an extra Ta atom in amorphous Si3N4 (charge +2, Fermi level at mid-gap, mean over cells' lowest sites) was studied in HSE06 on r²SCAN geometries (remark: not checked against measurements; a learned potential made the glass; the guest binds to a flaw of the glass in some cells), where its solution energy with a gas-phase Ta atom as reference equals -5.89 eV. The etch step (*N)2(*NH)Si(OH) + H2O(g) → (*N)2Si(OH)2···*NH2 (H2O adding across the Si-N back bond (to *NH), with a neighbouring group of the surface as the proton's relay) on amorphous Si3N4 with NH2 and NH surface densities of 4.3 and 4.3 nm⁻² (the Si of the starting SiON₃ unit, with bonds of 1.64 Å to O and 1.71, 1.79, 1.86 Å to N, 1.16 nm² cell) was studied in r²SCAN+rVV10 (remark: not checked against measurements; one patch of a glass that a learned potential made; one site of one small amorphous model; the surface is metastable, as it has a lower form), where its pre-reaction adsorption energy (negative = favorable) equals -0.76 eV. inward transport of oxygen atoms at the (0001)-oriented ruthenium surface (most weakly bound O adatom at a coverage of 15.7 atoms/nm² (9 per cell), the rest remaining adsorbed, from its most stable surface site to its most stable subsurface site within 2.15 Å of the surface) was studied in rev-vdW-DF2 + harmonic transition-state theory (remark: not checked against measurements), where its log10 k (k in s⁻¹) at 200 °C equals -38.1, its log10 k (k in s⁻¹) at 300 °C equals -29.2 and its log10 k (k in s⁻¹) at 400 °C equals -22.9. Within HSE06 ΔSCF on r²SCAN+rVV10 geometries, an N atom (in C4H12HfN2; bonded to 2 C and Hf; one of 2 alike) of the adsorbed product of the step O-H* + O-Hf(NMe2)3* → (O)2Hf(NMe2)2* + HNMe2 (earlier: Hf(NMe2)4 binds at O-H and loses NMe2 as HNMe2) on non-crystalline Ta2O5 carrying 4.7 OH per nm² of surface (coverage = 0.79/nm2) (remark: its lab check passed, but had no case like this; one small patch, and a learned potential made the glass; the surface is metastable, as it has a lower form; the product may have lower forms) is found to have a N 1s binding energy (referenced to the vacuum level of the adsorbate-free surface, calibrated to one measured line) of 402.64 eV. Within HSE06 on r²SCAN geometries, an In atom (bonded to 5 O at 2.09 to 2.28 Å) in amorphous In2O3 (a-In2O3) (quenched structure 7, no defects) (remark: such values missed their lab check, which had only other elements; a learned potential made the glass) is found to have a C_Q (e²qQ/h) of ¹¹⁵In of 392 MHz. Mo incorporated on the B sublattice (Mo_B) in cubic BAs (uncharged, spin moment 1 μ_B per defect, 1e20 defects per cm³, 300 K, single-mode relaxation time approximation) was studied in HSE06 (partly with r²SCAN force constants) + T-matrix and Boltzmann transport (remark: the same calculation in r2SCAN missed its lab check; leaves out scattering by the defect's spin or reorientation; rough, as its electronic state depends on the k-points), where its cut-off frequency below which phonon modes account for 50% of the lattice heat conduction equals 3.6 THz and its phonon mean free path (MFP) at which cumulative κ reaches 50% of the total equals 160 nm. Ge on Zr's site next to Ti on Zr's site in monoclinic ZrO2 (P21/c) (charge -2) was studied in r2SCAN (remark: such values missed their lab check, which had only other elements), where its Zr 3d binding energy shift relative to defect-free bulk in the initial-state approximation (single atom 3.1 Å from the defect centre) equals -0.29 eV and its Zr 3d binding energy shift relative to defect-free bulk in the initial-state approximation (single atom 5.2 Å from the defect centre) equals -0.38 eV. Within HSE06 on r²SCAN+rVV10 geometries, an anti-aligned GeI2 bilayer in the AbC AcB registry (atomic planes listed from the bottom, A/B/C for anions and a/b/c for cations) (remark: not checked against measurements) is found to have an avg. ESP at upper-layer atoms minus avg. ESP at lower-layer atoms of 5.9 mV. Within LC-ωPBE-D3(BJ)/SMD//B3LYP-D4, the aqueous cleavage of the Sc-O bond of Sc(OH)2(H2O)-OSc(OH)2(H2O) (a cluster model of Sc2O3) by HCl (3 further explicit waters, etchant at 1 mol/L, its parts already together, a path on which the metal first binds the new group) (remark: this method missed its lab check; the metal has fewer neighbors than in many solids, so may react far more easily than its film; the metal may hold too few waters; ωB97M-V's barriers on metals are below measured ones; forms with a further bridge, which can be much lower, were left out) is found to have a maximum Gibbs energy rise from the reactants or any minimum to a later transition state at 25 °C of 43.4 kJ mol⁻¹ and a log10 k (Eyring, per bond, k in s⁻¹, 25 °C, 1 M preassociated etchant) of 5.2. Within r2SCAN, S substituting for N at an a-type threading edge dislocation (TED) in AlN (P6_3mc, #186) (Burgers vector 1/3⟨11-20⟩, line along [0001], glide plane (1-100), core structure: 4 ring, one defect per 10.0 Å of line) (remark: this method missed its lab check in Si; the clean core has a lower form, which was corrected for; the core shifts or is rebuilt, so it depends on the defects' spacing) is found to have a defect–dislocation binding energy for q = +1, positive for attraction of 2.52 eV. An Al atom (bonded to 5 O at 1.81 to 1.95 Å; bonded to the added O; 3.0 Å into the amorphous Al2O3 from the electrode's outer plane) at interstitial O (1.3 Å outside the electrode's outer plane) in a stack of amorphous Al2O3 between W(110) electrodes with 6.2 more O per nm² was studied in r²SCAN ΔSCF (remark: atoms' shifts narrowly missed their lab check; one small model of the interface; the stack has a lower, rebuilt form; the frozen core made Al's shifts 12% off in test molecules), where its ΔBE (Al 2p, same atom, with defect minus without) equals 0.39 eV. fcc Ir Σ5 (001) twist grain boundary containing N (area per solute atom of 0.74 nm²) was studied in RPBE (remark: only its sign in r2SCAN was checked against measurements), where its Rice-Wang change in work of separation per solute atom, solute left in its as-cleaved position (negative if embrittling) equals -1.47 eV. Within HSE06, the Sn–Pt complex (Sn_Si–Pt_Si) in Si (charge -1, spin 1/2, about C1 symmetry, nucleus: Si with 4 Si at 2.31 to 2.36 Å, 3.88 Å from the atom with the most spin) (remark: sensitive to the k-mesh; the isotropic part lacks core polarization) is found to have a ²⁹Si A-tensor principal component of least magnitude of -24.3 MHz, a ²⁹Si principal hyperfine coupling constant (intermediate in magnitude) of -24.4 MHz and a largest-magnitude principal component of A(²⁹Si) of -32.5 MHz. Within optB88-vdW//rev-vdW-DF2, AlH3(N(CH3)3) adsorbed on Al/Ni-terminated NiAl(110) precovered with 1.2 iPr-dad per nm² (1.64 nm² cell, iPr-dad: 1,4-diisopropyl-1,4-diazabutadiene) (remark: the same calculation in rev-vdW-DF2 missed its lab check on clean surfaces) is found to have a surface binding energy of the adsorbate, E_b (negative if bound) of -1.72 eV. oxygen-vacancy–hydrogen complex near the interface of an amorphous HfO2 film on amorphous Al2O3 (5.0 Å into the a-Al2O3 from interface 1) was studied in HSE06 (remark: one site in one model; one charge is only metastable; the glass itself may hold the carrier; the passivant doesn't stay bonded at the defect; includes a wider rearrangement of the stack; an unsure charge correction; its depth differs with its charge; this method missed its lab check), where its E_t − E_v (+3/+2), a-HfO2 equals 6.00 eV. Within harmonic transition-state theory on optB88-vdW//rev-vdW-DF2, the surface reaction Si3H8* → SiH3SiHSiH3* + H* on silicon-terminated NbSi2(10-12) precovered with 7.8 CH3O/nm² (1.53 nm² of surface per periodic cell) (remark: the same calculation in rev-vdW-DF2 missed its lab check on clean surfaces' barriers; the surface itself rearranges; the barrier may be too low, as DFT didn't follow the whole path) is found to have a decadic logarithm of the reactive sticking coefficient at 300 °C in the absence of blocking by the layer of -16.7. The vacancy–Si complex (V_Ga–Si_As) in GaAs (charge -1, spin 1/2, about Cs symmetry, nucleus: Ga with 4 As at 2.45 to 2.47 Å, 2.46 Å from the atom with the most spin, mean of 2 alike) was studied in DD-PBE0 on HSE06 geometries (remark: this charge is never the stable one; the isotropic part lacks core polarization), where its ⁶⁹Ga isotropic hyperfine coupling equals -29.8 MHz and its axial hyperfine coupling constant b of ⁶⁹Ga (with A∥ = a + 2b) equals 5.41 MHz. Within DD-PBE0 on HSE06 geometries, La on Hf's site next to Mg on Hf's site in HfZrO4 (Pc) (polar orthorhombic phase, Hf and Zr in alternate (001) planes, charge 0, spin 1/2, about C1 symmetry, nucleus: Hf with 8 O at 2.04 to 2.58 Å, 2.58 Å from the atom with the most spin) (remark: a lower, rearranged state exists; the isotropic part lacks core polarization) is found to have an A_iso(¹⁷⁷Hf) of -10.5 MHz and a ¹⁷⁷Hf anisotropic hyperfine parameter b (A∥ = a + 2b) of -0.46 MHz. Within r²SCAN-D4/SMD//B3LYP-D4 with 12 explicit outer waters, the aqueous deprotonation with ligand loss [Ru(C2HO4)(H2O)5]⁺ → [Ru(C2O4)(H2O)4] + H2O + H⁺ (ligand, in any protonation state: oxalate) (remark: the same calculation in ωB97M-V/SMD missed its lab check; the method's mean absolute error on like measurements is 2.6 log units) is found to have a pK_a at 25 °C of 0.4. near-interface Ga_Hf in an a-HfO2/a-In3GaZn2O8 stack (a-HfO2 side, 5.8 Å from interface 1, site with 6 O nearest neighbors) was studied in r2SCAN (remark: one site in one model; one charge is only metastable; involves a charge at which the stack's own anions bond to each other; the same calculation in HSE06 missed its lab check), where its E_t − E_v (+1/-1), a-In3GaZn2O8 equals -0.03 eV. the gas-phase oxygen transfer Ru(CH3)Cp(CO) + N2O → RuO(CH3)Cp(CO) + N2 was studied in ωB97X-D3(BJ), where its entropy of the transition state of step 1 in the 2-step triplet path relative to the isolated reactants at 298 K and 1 bar equals -154.3 J/(mol K) and its zero-point part of the transition-state enthalpy, triplet route, step 1 of 2, relative to infinitely separated reactants equals 2.1 kJ mol⁻¹. Within transition-state theory on HSE06-D3(BJ) on r²SCAN+rVV10 geometries, a single Ne atom on freestanding graphene with one C monovacancy (remark: not checked against measurements; a lower path may be missing; rough, by a factor of ten or more; no tunnelling) is found to have a log10 of the through-sheet barrier-crossing rate (s⁻¹ per pore, from the gas phase at 1 bar, 25 °C) of -113.3 and a log10 of the through-sheet barrier-crossing rate (s⁻¹ per pore, from the gas phase at 1 bar, 400 °C) of -46.8. Within rev-vdW-DF2, the reaction SiF3CH3* → SiF2CH3* + F* on Si/Ti-terminated C54-TiSi2(131) (axes a < b < c) (remark: this method missed its lab check; DFT didn't follow the whole path) is found to have a forward barrier E_a,fwd, referenced to the adsorbed reactant of 0.31 eV and an E_TS relative to the gas-phase reactant of -0.48 eV. The metal atom (of those within 4 Å) whose 1s level changes most at interstitial H (charge +1) in amorphous Ga-Zn-O with Ga:Zn = 1:2 was studied in LAK ΔSCF on r²SCAN geometries (remark: not checked against measurements; a learned potential made the glass; some sites include a lasting rearrangement of the glass), where its Zn 2p XPS BE shift variability between sites where the probed atom is Zn (1 SD, n = 17) equals 0.40 eV. interstitial F in amorphous InGaZnO4 of low density (4.75 g/cm³) (at a site where it rests at charge -1 as a fluoride ion, with F bonded to In at 2.14 Å, In at 2.22 Å, Fermi level at the conduction band minimum, against ½F2) was studied in HISS (remark: a learned potential made the glass; not checked against measurements; one site in one model), where its formation energy of the defect in the -1 charge state equals -3.70 eV. An O atom (neighbours Ga at 1.89 Å (which has 3 O), In at 2.14 Å (5 O), In at 2.29 Å (5 O), In at 2.29 Å (6 O); 2.27 Å from the defect) at an O vacancy (charge 0; the missing O was bonded to 2 In and 1 Ga; nearest metals Ga at 1.5 Å, In at 1.6 Å, In at 2.3 Å, In at 3.2 Å and In at 3.5 Å) in amorphous multicomponent oxide with In, Ga and Zn cations in a mole ratio of 10:1:1 was studied in HSE06 ΔSCF on r²SCAN geometries (remark: not checked against measurements; a learned potential made the glass), where its O 1s BE shift vs. mean O BE of the defect-free film equals 0.68 eV. Within transition-state theory on HSE06-D3(BJ)//r²SCAN+rVV10, the reaction SiHCl* → SiCl* + H* (decomposition of an adsorbed fragment; the group's H moves to a surface Ge atom that is two bonds from its site) bridging the two atoms of one dimer (Ge and Ge) on Si(001)-2×1 slab with Ge as its top layer and no other adsorbates (calculated in a cell of 2.36 square nanometers) (remark: r2SCAN+rVV10 missed its lab check on barriers) is found to have a common logarithm of the barrier-crossing rate coefficient in s⁻¹ at 400 °C of 4.2, a common logarithm of the barrier-crossing rate coefficient in s⁻¹ at 600 °C of 6.3, a common logarithm of the barrier-crossing rate coefficient in s⁻¹ at 800 °C of 7.6 and a common logarithm of the barrier-crossing rate coefficient in s⁻¹ at 1000 °C of 8.4. Random substitution of iridium by chlorine in IrAl (Pm-3m, #221) (24% of Ir sites, equivalent to 11.8 per 100 total lattice sites) was studied in r²SCAN on PBEsol geometries (remark: the lattice partly rebuilt itself on relaxing; a cell changed shape, which a film might not allow; not fully relaxed), where its N(E_F) equals 0.23 states/(eV atom). Sc/Mo co-substituted rutile TiO2 (2 Sc and 1 Mo per 16 f.u., each replacing one Ti) (energetically lowest arrangement found, zero-stress geometry, Fmm2, a_rutile ≤ b_rutile (ideal rutile cell)) was studied in LDA (remark: not checked against measurements; the rutile cell can't hold a distortion that may lower it; functionals give different space groups), where its unit cell parameter a equals 4.580 Å, its unit-cell edge length b equals 4.580 Å, its c equals 2.950 Å and its unit-cell volume per formula unit (V/Z) equals 30.95 Å3. Within r2SCAN, H at the symmetric Σ3 (111)[1-10] tilt GB in body-centered cubic W (solute in interstitial positions, 1.44 per nm² of boundary area) is found to have a minimum H-W distance of 2.00 Å, a Bader-analysis charge state of the hydrogen solute (negative = electrons gained) of -0.44 e and an extra boundary-normal displacement of the grains compared with the clean boundary (positive = expansion) of 0.02 Å. Within optB88-vdW//rev-vdW-DF2, the reaction RuCl2(CO)3* → RuCl2(CO)2* + CO* on Al-terminated RuAl(100) precovered with 1.9 CH3CH(CH2)CH3 per nm² (1.07 nm² cell) (remark: the same calculation in rev-vdW-DF2 missed its lab check on clean surfaces' barriers) is found to have an E_TS relative to the gas-phase reactant of -3.74 eV and a transition-state destabilisation relative to the clean surface, both energies referenced to the gas (positive = less stable) of 0.05 eV. Pd on Mg's site in MgO (Fm-3m) (charge +1, spin 1/2, about D4h symmetry, nucleus: Mg with 6 O at 2.07 to 2.20 Å, 4.24 Å from the atom with the most spin, mean of 4 alike) was studied in r²SCAN on HSE06 geometries, where its ²⁵Mg NQCC equals 4.68 MHz and its site spin magnetisation (Voronoi-cell integration) equals 0.002 electrons.